Calculated properties

Compound & Case & Theory & Remark & Result \\
\hline
amorphous SiO2 with 4.1 OH per nm² & bis(ethylbenzene)molybdenum adsorbed on a full inhibitor layer of acetic acid (bound by AcOH + OH* → C2H3O2* + H2O; 3.4 per nm²), less one molecule per cell,, 1.45 nm² cell & transition-state theory on optB88-vdW//r²SCAN+rVV10 & not checked against measurements; a structure isn't fully relaxed; one patch of a glass that a learned potential made; the slab has a lower form; with estimated vibrations & common logarithm of k$_{des}$ in s⁻¹ for the molecularly adsorbed species leaving intact at 150 °C 8.4; common logarithm of k$_{des}$ in s⁻¹ for the molecularly adsorbed species leaving intact at 250 °C 10.4; common logarithm of k$_{des}$ in s⁻¹ for the molecularly adsorbed species leaving intact at 350 °C 11.6 \\
amorphous Si3N4 with 4.3 NH2 and 4.3 NH per nm² & H2 adsorbed on a full inhibitor layer of trichloro(propyl)silane (bound by Si(nPr)Cl3 + H* → SiC3H7Cl2* + HCl; 2.6 per nm²), 1.16 nm² cell & transition-state theory on ωB97M-V//r²SCAN+rVV10 & r2SCAN+rVV10 missed its lab check on layers' densities and losses; one patch of a glass that a learned potential made; the slab has a lower form & common logarithm of k$_{des}$ in s⁻¹ for the molecularly adsorbed species leaving intact at 150 °C 12.8; common logarithm of k$_{des}$ in s⁻¹ for the molecularly adsorbed species leaving intact at 250 °C 12.8; common logarithm of k$_{des}$ in s⁻¹ for the molecularly adsorbed species leaving intact at 350 °C 12.8; common logarithm of k$_{des}$ in s⁻¹ for the molecularly adsorbed species leaving intact at 450 °C 12.7 \\